DFT results

Q: What does r2SCAN give for trigonal Ba3MgRu2O9 in P-3m1, trigonal (evaluated at temperature T = 600 K)?
A: The lattice thermal conductivity (a) is 3.4 W/(m K), the lattice thermal conductivity (b) is 3.4 W/(m K) and the lattice thermal conductivity (c) is 3.1 W/(m K).

Task: estimate the r2SCAN+U result for TiNb3O6 in R-3 (at 300 K).
Answer: lattice thermal conductivity 12 W/(m K), isotopically pure lattice thermal conductivity 12 W/(m K), lattice thermal conductivity in 100 nm grains 5.9 W/(m K), lattice thermal diffusivity 5.1 mm²/s, isochoric heat capacity 2.41 MJ/(m³ K) and heat capacity weighted anharmonic linewidth percent of frequency 1.1

Q: What does r2SCAN+rVV10 give for ilmenite-type TlSbO3 (evaluated at temperature T = 600 K)?
A: The lattice thermal conductivity (a) is 2.4 W/(m K) and the lattice thermal conductivity (b) is 2.4 W/(m K).

Q: What does r2SCAN give for hexagonal Sr2Sn3O8 in P63mc, hexagonal (evaluated at temperature T = 300 K)?
A: The lattice thermal conductivity is 4.8 W/(m K), the isotopically pure lattice thermal conductivity is 4.8 W/(m K), the lattice thermal conductivity in 100 nm grains is 3.2 W/(m K), the lattice thermal diffusivity is 2.3 mm²/s, the isochoric heat capacity is 2.11 MJ/(m³ K) and the heat capacity weighted anharmonic linewidth percent of frequency is 1.7.

Q: What does r2SCAN+rVV10 give for monoclinic Ba2Zr3S8 in C2/m, monoclinic (evaluated at temperature T = 300 K)?
A: The lattice thermal conductivity (a) is 2.1 W/(m K), the lattice thermal conductivity (b) is 2.1 W/(m K) and the lattice thermal conductivity (c) is 3.1 W/(m K).

Task: estimate the r2SCAN result for monoclinic Mg2Sn3O8 in C2/m, monoclinic (evaluated at temperature T = 300 K).
Answer: lattice thermal conductivity 13 W/(m K), isotopically pure lattice thermal conductivity 13 W/(m K), lattice thermal conductivity in 100 nm grains 6.7 W/(m K), lattice thermal diffusivity 5.1 mm²/s, isochoric heat capacity 2.50 MJ/(m³ K) and heat capacity weighted anharmonic linewidth percent of frequency 1.6

Task: estimate the r2SCAN result for orthorhombic potassium metaplumbate (K2PbO3) in Pnma, orthorhombic (evaluated at temperature T = 300 K).
Answer: lattice thermal conductivity 1.6 W/(m K), isotopically pure lattice thermal conductivity 1.6 W/(m K), lattice thermal conductivity in 100 nm grains 1.4 W/(m K), lattice thermal diffusivity 0.80 mm²/s, isochoric heat capacity 1.97 MJ/(m³ K) and heat capacity weighted anharmonic linewidth percent of frequency 5.0

Task: estimate the r2SCAN result for monoclinic Na3GaB4O9 in P21/m, monoclinic (evaluated at temperature T = 300 K).
Answer: lattice thermal conductivity 3.0 W/(m K), isotopically pure lattice thermal conductivity 3.1 W/(m K), lattice thermal conductivity in 100 nm grains 2.3 W/(m K), lattice thermal diffusivity 1.3 mm²/s, isochoric heat capacity 2.37 MJ/(m³ K) and heat capacity weighted anharmonic linewidth percent of frequency 2.4

Q: What does r2SCAN+rVV10 give for orthorhombic HfGeS4 in Cmc21, orthorhombic (evaluated at temperature T = 600 K)?
A: The lattice thermal conductivity is 4.8 W/(m K), the isotopically pure lattice thermal conductivity is 4.9 W/(m K), the lattice thermal conductivity in 100 nm grains is 3.4 W/(m K), the lattice thermal diffusivity is 2.6 mm²/s, the isochoric heat capacity is 1.86 MJ/(m³ K) and the heat capacity weighted anharmonic linewidth percent of frequency is 2.1.

Q: What does r2SCAN give for orthorhombic Ca3AlP3 in Pnma, orthorhombic (evaluated at temperature T = 300 K)?
A: The lattice thermal conductivity is 3.3 W/(m K), the isotopically pure lattice thermal conductivity is 3.3 W/(m K), the lattice thermal conductivity in 100 nm grains is 2.5 W/(m K), the lattice thermal diffusivity is 2.0 mm²/s, the isochoric heat capacity is 1.64 MJ/(m³ K) and the heat capacity weighted anharmonic linewidth percent of frequency is 1.3.

Q: What does r2SCAN+U give for tetragonal CoMnAlO4 in P4122, tetragonal (evaluated at temperature T = 300 K)?
A: The lattice thermal conductivity (a) is 16 W/(m K), the lattice thermal conductivity (b) is 16 W/(m K) and the lattice thermal conductivity (c) is 15 W/(m K).

Q: What does r2SCAN+rVV10 give for trigonal SrMg2As2 in P-3m1, trigonal (evaluated at temperature T = 300 K)?
A: The lattice thermal conductivity is 8.7 W/(m K), the isotopically pure lattice thermal conductivity is 8.8 W/(m K), the lattice thermal conductivity in 100 nm grains is 5.6 W/(m K), the lattice thermal diffusivity is 5.6 mm²/s, the isochoric heat capacity is 1.56 MJ/(m³ K) and the heat capacity weighted anharmonic linewidth percent of frequency is 0.87.